Calculated properties

DD-r2SCAN run on wurtzite gallium(III) nitride (#186), S_{N}-Ca_{Ga} associate, μ_tot(q = +1) = 1 μB, μ_tot(q = 0) = 0 μB finished: ε(+/0) − E_v = 0.57 eV, E_c − ε(+/0) = 3.13 eV
HSE06 run on WO3 (P21/c), interstitial Pt (remark: a lower state may be missing; spin-orbit coupling matters here, and is left out; less sure for a partly filled d or f shell; an unsure finite-size correction; a charge may not be stable; the carriers may be the host's own; the host's gap is unsure; this method missed its lab check) finished: ε(6+/5+) − E_v = 0.30 eV, E_c − ε(6+/5+) = 2.86 eV
HSE06 run on wurtzite zinc(II) oxide, Vac_{Zn}-Ag_{Zn} associate, μ_tot(q = -1) = 0 μB, μ_tot(q = -2) = 1 μB finished: ε(-/2-) − E_v = 1.21 eV, E_c − ε(-/2-) = 1.33 eV
rev-vdW-DF2 run on substitutional Ni on the Mo site with an adjacent H adatom in freestanding single-layer 2H-MoS2 (remark: such values missed their lab check) finished: ε(-/2-) − E_v = 2.41 eV, E_c − ε(-/2-) = -0.68 eV, charge-state transition energy E(-1/-2) on the absolute vacuum scale = -3.75 eV
DD-r2SCAN run on ZrSiO4 (I41/amd), La on Zr's site next to Y on Zr's site, in its lowest form at each charge (remark: not checked against measurements) finished: ε(0/-) − E_v = 1.08 eV, dε(0/-1)/dP, referenced to the VBM = -8 meV/GPa, pressure derivative of the (0/-1) level depth below the conduction-band minimum = 35 meV/GPa
HSE06 run on diamond-cubic Ge (Fd-3m), S on Ge's site next to interstitial O, in its lowest form at each charge finished: ε(+/0) − E_v = 0.45 eV, dε(+1/0)/dP, referenced to the VBM = -16 meV/GPa, pressure derivative of the (+1/0) level depth below the conduction-band minimum = 67 meV/GPa
DD-r2SCAN run on 4H-silicon carbide (#186), S_{C}-N_{C} associate, global-minimum configuration found for each charge state (remark: not checked against measurements) finished: ε(+/0) − E_v = 3.13 eV, dε(+1/0)/dP, referenced to the VBM = 5 meV/GPa, pressure derivative of the (+1/0) level depth below the conduction-band minimum = -2 meV/GPa
HSE06 run on wurtzite BeO (P63mc), Er on Be's site (remark: a charge may not be stable; the host's gap may be too narrow; this method missed its lab check; 4f levels left out) finished: ε(-/2-) − E_v = 8.56 eV, E_c − ε(-/2-) = 1.01 eV, ε(2-/3-) − E_v = 8.70 eV, E_c − ε(2-/3-) = 0.87 eV
r2SCAN with HSE06 band edges run on HfZrO4 (Cmmm), interstitial Pt (remark: a lower state may be missing; spin-orbit coupling matters here, and is left out; less sure for a partly filled d or f shell; the host's gap may be too narrow) finished: ε(2+/0) − E_v = 2.77 eV, E_c − ε(2+/0) = 2.53 eV, ε(0/2-) − E_v = 4.04 eV, E_c − ε(0/2-) = 1.26 eV
DD-RSH-CAM + a hydrogenic model with r2SCAN's band mass run on rutile GeO2 (P42/mnm), interstitial Ag (remark: a lower state may be missing; less sure for a partly filled d or f shell; the host's gap may be too wide; this method missed its lab check) finished: ε(+/0) − E_v = 5.17 eV, E_c − ε(+/0) = 0.02 eV
HSE06 run on LiNbO3-type lithium tantalate, Ni_{Li} (remark: less sure for a partly filled d or f shell; a charge may not be stable; the host's gap is unsure; this method missed its lab check) finished: ε(3+/2+) − E_v = 1.17 eV, E_c − ε(3+/2+) = 4.26 eV, ε(2+/+) − E_v = 1.23 eV, E_c − ε(2+/+) = 4.20 eV
HSE06 run on A-type lanthana, Sr_{La}, μ_tot(q = 0) = 1 μB, μ_tot(q = -1) = 0 μB (remark: the same atoms are lower as another defect; the host itself traps this carrier about as well) finished: ε(0/-) − E_v = 0.48 eV, E_c − ε(0/-) = 4.76 eV
HISS run on monoclinic HfO2 (P21/c), W on Hf's site next to interstitial H, net spin 1 μB at charge +2 and 2 μB at charge +1, in a metastable form at charge +1 (remark: the pair isn't bound at some charges; this method missed its lab check) finished: ε(2+/+) − E_v = 3.70 eV, E_c − ε(2+/+) = 2.88 eV
HSE06 run on silicon-I, C_{i}-Au_{Si} associate, μ_tot(q = -1) = 0 μB, μ_tot(q = -2) = 1 μB (remark: the same atoms are lower as another defect; the spin is unsure; may be a broken-symmetry spin state) finished: ε(-/2-) − E_v = 1.05 eV, E_c − ε(-/2-) = 0.09 eV
r2SCAN run on c-boron nitride, B_{i}, spin state with total moment 0 μB for defect charge +1 and 1 μB for defect charge 0, metastable form of the defect at charge +1 (remark: this method missed its lab check) finished: ε(+/0) − E_v = 2.05 eV, E_c − ε(+/0) = 2.94 eV
r2SCAN with HSE06 band edges + a hydrogenic model with r2SCAN's band mass run on Ga7AlAs8 (#216), Be_{Ga}, alloy with ordered site occupancy, 4a crystallographic site with 4 adjacent arsenic atoms, 2.46 Å away on average (remark: spin-orbit coupling matters here, and is left out; this method missed its lab check) finished: ε(0/-) − E_v = 0.04 eV, E_c − ε(0/-) = 1.45 eV
G0W0 from r2SCAN + r2SCAN+rVV10 relaxation energies run on Ge4Se3S (P-1), interstitial Ru, an ordered alloy (remark: a lower state may be missing; less sure for a partly filled d or f shell; a charge may not be stable; not converged with the cell's size; not checked against measurements) finished: ε(2+/+) − E_v = 0.60 eV, ε(+/0) − E_v = 0.65 eV, ε(0/-) − E_v = 0.92 eV, ε(-/2-) − E_v = 0.96 eV
r2SCAN with HSE06 band edges run on CaF2 (Fm-3m), interstitial Co (remark: a lower state may be missing; less sure for a partly filled d or f shell; the host's gap may be too narrow) finished: ε(+/0) − E_v = 7.91 eV, E_c − ε(+/0) = 1.54 eV, ε(0/-) − E_v = 8.19 eV, E_c − ε(0/-) = 1.26 eV, ε(-/2-) − E_v = 8.57 eV, E_c − ε(-/2-) = 0.88 eV
HSE06 run on InAlP2 (#115), Re_{Al} (remark: spin-orbit coupling matters here, and is left out; less sure for a partly filled d or f shell; a charge may not be stable) finished: ε(2+/+) − E_v = 0.20 eV, E_c − ε(2+/+) = 2.07 eV
DD-r2SCAN run on alpha-quartz silicon dioxide (#154), Mg_{Si}-C_{O} associate, global-minimum configuration found for each charge state (remark: the spin is unsure; its two charges lie on unlike sites or axes; not checked against measurements) finished: ε(0/-) − E_v = 7.14 eV
HISS run on cubic gallium(III) arsenide, Mo_{Ga}, μ_tot(q = +1) = 2 μB, μ_tot(q = 0) = 1 μB (remark: the spin is unsure; this method missed its lab check) finished: ε(+/0) − E_v = 0.91 eV, E_c − ε(+/0) = 0.81 eV
HSE06 on r2SCAN geometries run on an extra Au atom in amorphous SiO2, mean over cells' lowest sites (remark: not checked against measurements; a learned potential made the glass) finished: ε(+/0) − E_v = 4.02 eV, ε(0/-) − E_v = 5.13 eV
G0W0 from r2SCAN + r2SCAN relaxation energies run on Y3Al5O12 garnet, Br_{O} (remark: a charge may not be stable; an unsure finite-size correction; the carriers may be the host's own; the host's gap may be too narrow; not converged with the cell's size; not checked against measurements) finished: ε(5+/4+) − E_v = 0.52 eV
HSE06 run on cubic Y2O3 (Ia-3), Ca on Y's site next to Si on Y's site, in its lowest form at each charge (remark: the pair may not be bound; its two charges lie on unlike sites or axes; not checked against measurements) finished: ε(0/2-) − E_v = 5.01 eV, dε(0/-2)/dP, referenced to the VBM = 43 meV/GPa, pressure derivative of the (0/-2) level depth below the conduction-band minimum = -14 meV/GPa
r2SCAN with HSE06 band edges run on Al7BN8 (#8), Ir_{Al}, ordered compound, not a random alloy, Wyckoff site 4b, 4 × N at d_avg = 1.90 Å (remark: spin-orbit coupling matters here, and is left out; less sure for a partly filled d or f shell; the host's gap may be too narrow) finished: ε(2+/+) − E_v = 1.73 eV, E_c − ε(2+/+) = 3.36 eV, ε(+/0) − E_v = 2.26 eV, E_c − ε(+/0) = 2.82 eV, ε(0/-) − E_v = 2.90 eV, E_c − ε(0/-) = 2.19 eV
PBEsol on r2SCAN geometries run on an extra Zn atom in amorphous Si2N2O, mean over cells' lowest sites (remark: not checked against measurements; a learned potential made the glass; the guest binds to a flaw of the glass in some cells) finished: ε(2+/0) − E_v = 0.95 eV
DD-r2SCAN run on wurtzite aluminum nitride, Ti_{Al}-Be_{Al} associate, global-minimum configuration found for each charge state (remark: its two charges lie on unlike sites or axes; not checked against measurements) finished: ε(+/0) − E_v = 0.93 eV, dε(+1/0)/dP, referenced to the VBM = -18 meV/GPa, pressure derivative of the (+1/0) level depth below the conduction-band minimum = 62 meV/GPa
DD-RSH-CAM run on luzonite Ga3AlAs4 (P-43m), Sr on Ga's site, an ordered alloy (remark: a lower state may be missing; this method missed its lab check) finished: ε(0/-) − E_v = 0.52 eV, E_c − ε(0/-) = 1.38 eV
DD-RSH-CAM run on cubic Sc2O3 (Ia-3), La on Sc's site, on the 8a site with 6 O neighbours at a mean 2.12 Å (remark: less sure for a partly filled d or f shell; the carriers may be the host's own; a charge may not be stable; the host's gap may be too wide) finished: ε(2+/0) − E_v = 1.54 eV, E_c − ε(2+/0) = 5.74 eV
HSE06 run on alpha-aluminum oxide, Y_{Al}-F_{O} associate, global-minimum configuration found for each charge state (remark: its two charges lie on unlike sites or axes; not checked against measurements) finished: ε(+/-) − E_v = 7.01 eV, dε(+1/-1)/dP, referenced to the VBM = 14 meV/GPa, pressure derivative of the (+1/-1) level depth below the conduction-band minimum = 37 meV/GPa
HSE06 run on 1T-hafnium disulphide, Au_{i} (remark: a lower state may be missing; spin-orbit coupling matters here, and is left out; less sure for a partly filled d or f shell; a charge may not be stable; this method missed its lab check) finished: ε(2+/+) − E_v = 0.45 eV, E_c − ε(2+/+) = 1.41 eV
HSE06 run on zircon-type hafnium orthosilicate, Sb_{Hf}, μ_tot(q = 0) = 1 μB, μ_tot(q = -1) = 0 μB (remark: one charge is never the lowest (negative U)) finished: ε(0/-) − E_v = 3.15 eV, E_c − ε(0/-) = 4.09 eV